- FeV2Te4 (space group C2/m, #12): DFT (r2SCAN) calculated fundamental gap including spin–orbit effects 0.00 eV
- HfZr2Ni2Pd2As4 (space group Pm): hybrid DFT (HSE06) calculated fundamental gap including spin–orbit effects 0.00 eV
- Ag2Sn2Te3 (space group P21/c, #14): hybrid DFT (HSE06) calculated fundamental gap including spin–orbit effects 0.00 eV
- Ta4Ir5Zn (space group P4/mmm, #123): DFT (r2SCAN) calculated fundamental gap including spin–orbit effects 0.00 eV